formula; symmetry; method; formation energy per atom [eV/atom]
Fe5Ga2Al; I4/mmm, #139; GGA-PBEsol; -0.2